DFT results

transition-state theory on optB88-vdW//r2SCAN+rVV10 run on OH-terminated amorphous Al2O3 (7.2 OH nm⁻²), reaction O-H* + MoF6 → O-MoF5* + HF at a full inhibitor layer of bis(dimethylamino)dimethylsilane (bound by SiMe2(NMe2)2 + H* → SiC4H12N* + C2H7N; 1.8 per nm²), less one molecule per cell,, supercell area 1.11 nm², p_gas = 10 Pa (remark: not checked against measurements; one patch of a glass that a learned potential made; the slab has a lower form; with estimated vibrations) finished: log₁₀ of the net reaction rate per surface site (s⁻¹) at 250 °C, side reactions ignored = 4.1, log₁₀ of the net reaction rate per surface site (s⁻¹) at 400 °C, side reactions ignored = 3.4, log₁₀ of the net reaction rate per surface site (s⁻¹) at 550 °C, side reactions ignored = 2.7
transition-state theory on optB88-vdW//r2SCAN+rVV10 run on amorphous Si3N4 with 4.3 NH2 and 4.3 NH per nm², reaction Mo(PhEt)2 → Mo(PhEt)* + PhEt (Mo(PhEt)2 = bis(ethylbenzene)molybdenum) at a full inhibitor layer of acetic acid (bound by AcOH + NH2* → C2H3O2* + NH3; 4.3 per nm²), less one molecule per cell,, 1.16 nm² cell, gas at 10 Pa (remark: not checked against measurements; from a constrained structure, not a true saddle; its edge-sharing tetrahedra may be unusually reactive; one patch of a glass that a learned potential made; other bonds change too; the slab has a lower form; the true top may be higher; with estimated vibrations) finished: log₁₀ of the net reaction rate per surface site (s⁻¹) at 150 °C, side reactions ignored = -12.9, log₁₀ of the net reaction rate per surface site (s⁻¹) at 250 °C, side reactions ignored = -10.7, log₁₀ of the net reaction rate per surface site (s⁻¹) at 350 °C, side reactions ignored = -9.5
transition-state theory on ωB97M-V//r2SCAN+rVV10 run on hydroxylated monoclinic ZrO2(-111), with 4.5 bridging OH per nm², reaction O-H* + Ru(EtCp)2 → O-Ru(EtCp)* + EtCpH (Ru(EtCp)2 = bis(ethylcyclopentadienyl)ruthenium) at a full inhibitor layer of butylphosphonic acid (bound by BuPO3H2 + OH* → PC4H10O3* + H2O; 4.5 per nm²), 1.33 nm² cell, gas at 10 Pa (remark: not checked against measurements; from a constrained structure, not a true saddle; the final products' energy is unknown; the reference layer relaxed to a lower form; with estimated vibrations) finished: log₁₀ of the net reaction rate per surface site (s⁻¹) at 150 °C, side reactions ignored = -113.5, log₁₀ of the net reaction rate per surface site (s⁻¹) at 250 °C, side reactions ignored = -92.1, log₁₀ of the net reaction rate per surface site (s⁻¹) at 350 °C, side reactions ignored = -77.6
transition-state theory on r2SCAN+rVV10 run on amorphous Ta2O5 with 4.7 OH per nm², reaction O-H* + MoO2Cl2 → O-MoOCl2(OH)*, 1.27 nm² cell, gas at 10 Pa (remark: this method missed its lab check on sticking probabilities; a lower path may exist; a proton moves first, over the path's highest saddle; includes a surface proton's move; one patch of a glass that a learned potential made; other bonds change too; the product can fall back, so it assumes a further step that takes 1 s; the slab has a lower form) finished: log₁₀ of the net reaction rate per surface site (s⁻¹) at 150 °C, side reactions ignored = 1.2, log₁₀ of the net reaction rate per surface site (s⁻¹) at 250 °C, side reactions ignored = 1.1, log₁₀ of the net reaction rate per surface site (s⁻¹) at 350 °C, side reactions ignored = 0.2, log₁₀ of the net reaction rate per surface site (s⁻¹) at 450 °C, side reactions ignored = -1.7
transition-state theory on r2SCAN+rVV10 run on amorphous MoO3 with 4.1 OH/nm² (model of the native oxide on Mo), reaction [C2H5O]* + MoCl5 → Cl* + [C2H5O]MoCl4 at a full inhibitor layer of ethanol (bound by EtOH + OH* → C2H5O* + H2O; 3.4 per nm²), less one molecule per cell,, supercell area 1.46 nm², p_gas = 10 Pa (remark: not checked against measurements; in the adsorbed product the ligand only bridges to the surface; one patch of a glass that a learned potential made; with estimated vibrations) finished: log₁₀ of the net reaction rate per surface site (s⁻¹) at 250 °C, side reactions ignored = 3.8, log₁₀ of the net reaction rate per surface site (s⁻¹) at 400 °C, side reactions ignored = 3.3, log₁₀ of the net reaction rate per surface site (s⁻¹) at 550 °C, side reactions ignored = 2.5
transition-state theory on r2SCAN+rVV10 run on bare TiN(100), reaction [C5H7O2]* + WCl5 → Cl* + [C5H7O2]WCl4* at a full inhibitor layer of acetylacetone (enol) (bound by Hacac → C5H7O2* + ½ H2; 3.4 per nm²), 1.78 nm² cell, gas at 10 Pa (remark: not checked against measurements; each molecule is taken to wait as the bound ion; other bonds change too; the adsorbed precursor is ionized, so this holds only at about one per cell; the product can fall back, so it assumes a further step that takes 1 s; with estimated vibrations) finished: log₁₀ of the net reaction rate per surface site (s⁻¹) at 250 °C, side reactions ignored = -9.1, log₁₀ of the net reaction rate per surface site (s⁻¹) at 400 °C, side reactions ignored = -6.9, log₁₀ of the net reaction rate per surface site (s⁻¹) at 550 °C, side reactions ignored = -8.3
transition-state theory on rev-vdW-DF2//r2SCAN+rVV10 run on OH-terminated amorphous HfO2 (6.7 OH nm⁻²), reaction O-H* + HfCp2Cl2 → O-Hf(C5H5)Cl2* + CpH (HfCp2Cl2 = dichlorobis(cyclopentadienyl)hafnium) at a full inhibitor layer of bis(dimethylamino)dimethylsilane (bound by SiMe2(NMe2)2 + H* → SiC4H12N* + C2H7N; 1.7 per nm²), less one molecule per cell,, supercell area 1.19 nm², p_gas = 10 Pa (remark: not checked against measurements; from a constrained structure, not a true saddle; one patch of a glass that a learned potential made; with estimated vibrations) finished: log₁₀ of the net reaction rate per surface site (s⁻¹) at 150 °C, side reactions ignored = -16.4, log₁₀ of the net reaction rate per surface site (s⁻¹) at 250 °C, side reactions ignored = -13.6, log₁₀ of the net reaction rate per surface site (s⁻¹) at 350 °C, side reactions ignored = -11.8
transition-state theory on optB88-vdW//r2SCAN+rVV10 run on Mo(110) (clean surface), reaction Mo(PhEt)2 → C16H19Mo* + H* (by C-H scission; Mo(PhEt)2 = bis(ethylbenzene)molybdenum) at a full inhibitor layer of butanal (bound by butanal → C4H7O* + ½ H2; 5.9 per nm²), supercell area 1.54 nm², p_gas = 10 Pa (remark: not checked against measurements; an unconfirmed saddle; assumes that the H is carried off; with estimated vibrations) finished: log₁₀ of the net reaction rate per surface site (s⁻¹) at 150 °C, side reactions ignored = -26.7, log₁₀ of the net reaction rate per surface site (s⁻¹) at 250 °C, side reactions ignored = -22.1, log₁₀ of the net reaction rate per surface site (s⁻¹) at 350 °C, side reactions ignored = -18.8
transition-state theory on r2SCAN+rVV10 run on OH-terminated amorphous SiO2 (4.1 OH nm⁻²), reaction [C4H10O2Si]H* + RuO4 → [C4H10O2Si]ORuO2(OH)* at a full inhibitor layer of butyltrihydroxysilane (bound by Si(nBu)(OH)3 + H* → SiC4H11O2* + H2O; 2.8 per nm²), supercell area 1.45 nm², p_gas = 10 Pa (remark: not checked against measurements; one patch of a glass that a learned potential made; the product can fall back, so it assumes a further step that takes 1 s; the slab has a lower form; with estimated vibrations) finished: log₁₀ of the net reaction rate per surface site (s⁻¹) at 150 °C, side reactions ignored = -7.1, log₁₀ of the net reaction rate per surface site (s⁻¹) at 250 °C, side reactions ignored = -5.6, log₁₀ of the net reaction rate per surface site (s⁻¹) at 350 °C, side reactions ignored = -5.9
transition-state theory on rev-vdW-DF2//r2SCAN+rVV10 run on W(110) (clean surface), reaction MoOCl4 → MoOCl3* + Cl* at a full inhibitor layer of aniline (bound by aniline → C6H6N* + ½ H2; 2.0 per nm²), less one molecule per cell,, supercell area 1.48 nm², p_gas = 10 Pa (remark: not checked against measurements; the product can fall back, so it assumes a further step that takes 1 s; with estimated vibrations) finished: log₁₀ of the net reaction rate per surface site (s⁻¹) at 250 °C, side reactions ignored = 3.6, log₁₀ of the net reaction rate per surface site (s⁻¹) at 400 °C, side reactions ignored = 2.9, log₁₀ of the net reaction rate per surface site (s⁻¹) at 550 °C, side reactions ignored = 2.4
transition-state theory on HSE06-D3(BJ)//r2SCAN+rVV10 run on AlN(0001) with θ(NH2) = 0.75 and θ(NH3) = 0.25 per top-layer Al atom, reaction N-H* + HfCp(NMe2)3 → N-Hf(C5H5)(NMe2)2* + HNMe2 (HfCp(NMe2)3 = (cyclopentadienyl)tris(dimethylamido)hafnium), supercell area 1.00 nm², p_gas = 10 Pa (remark: r2SCAN+rVV10 missed its lab check on sticking probabilities; an upper limit; the final products' energy is unknown; the polar slab has an unscreened field; the product isn't quite the equation's) finished: log₁₀ of the net reaction rate per surface site (s⁻¹) at 150 °C, side reactions ignored = -21.1, log₁₀ of the net reaction rate per surface site (s⁻¹) at 250 °C, side reactions ignored = -17.9, log₁₀ of the net reaction rate per surface site (s⁻¹) at 350 °C, side reactions ignored = -15.7, log₁₀ of the net reaction rate per surface site (s⁻¹) at 450 °C, side reactions ignored = -14.1
transition-state theory on r2SCAN+rVV10 run on Cu(111) (clean surface), reaction [C5H4N]* + MoO2Cl2 → Cl* + [C5H4N]MoO2Cl* at a full inhibitor layer of pyridine (bound by pyridine → C5H4N* + ½ H2; 4.7 per nm²), supercell area 1.48 nm², p_gas = 10 Pa (remark: not checked against measurements; from a constrained structure, not a true saddle; the adsorbed precursor is ionized, so this holds only at about one per cell; the product can fall back, so it assumes a further step that takes 1 s; with estimated vibrations) finished: log₁₀ of the net reaction rate per surface site (s⁻¹) at 250 °C, side reactions ignored = -14.8, log₁₀ of the net reaction rate per surface site (s⁻¹) at 400 °C, side reactions ignored = -14.3, log₁₀ of the net reaction rate per surface site (s⁻¹) at 550 °C, side reactions ignored = -14.0
transition-state theory on r2SCAN+rVV10 run on amorphous WO3 with an OH density of 4.1 nm⁻², as a model of native W oxide, reaction O-[C3H9Si]* + HfCl4 → O-HfCl3* + [C3H9Si]Cl at a full inhibitor layer of (dimethylamino)trimethylsilane (bound by SiMe3(NMe2) + H* → SiC3H9* + C2H7N; 2.7 per nm²), supercell area 1.46 nm², p_gas = 10 Pa (remark: not checked against measurements; from a constrained structure, not a true saddle; one patch of a glass that a learned potential made; with estimated vibrations) finished: log₁₀ of the net reaction rate per surface site (s⁻¹) at 150 °C, side reactions ignored = -20.2, log₁₀ of the net reaction rate per surface site (s⁻¹) at 250 °C, side reactions ignored = -16.5, log₁₀ of the net reaction rate per surface site (s⁻¹) at 350 °C, side reactions ignored = -14.0
transition-state theory on optB88-vdW//r2SCAN+rVV10 run on Cu2O(100) with 5.6 bridging OH/nm² (model of native copper oxide), reaction O-H* + Ru(tmm)(CO)3 → O-Ru(CO)3(tmm·H)* (Ru(tmm)(CO)3 = tricarbonyl(trimethylenemethane)ruthenium) at a full inhibitor layer of aniline (bound by aniline + OH* → C6H6N* + H2O; 4.2 per nm²), supercell area 1.43 nm², p_gas = 10 Pa (remark: not checked against measurements; from a constrained structure, not a true saddle; the final products' energy is unknown; with estimated vibrations) finished: log₁₀ of the net reaction rate per surface site (s⁻¹) at 150 °C, side reactions ignored = -43.8, log₁₀ of the net reaction rate per surface site (s⁻¹) at 250 °C, side reactions ignored = -35.6, log₁₀ of the net reaction rate per surface site (s⁻¹) at 350 °C, side reactions ignored = -30.0
transition-state theory on rev-vdW-DF2//r2SCAN+rVV10 run on bare Ru(0001), reaction HfI4 → HfI3* + I* at a full inhibitor layer of (dimethylamino)trimethylsilane (bound by SiMe3(NMe2) → SiC5H14N* + ½ H2; 1.9 per nm²), 1.57 nm² cell, gas at 10 Pa (remark: not checked against measurements; from a constrained structure, not a true saddle; other bonds change too; the inhibitors move aside, over an unknown barrier; the top may be a constrained point on the way into the layer; with estimated vibrations) finished: log₁₀ of the net reaction rate per surface site (s⁻¹) at 150 °C, side reactions ignored = 1.9, log₁₀ of the net reaction rate per surface site (s⁻¹) at 250 °C, side reactions ignored = 1.4, log₁₀ of the net reaction rate per surface site (s⁻¹) at 350 °C, side reactions ignored = 1.1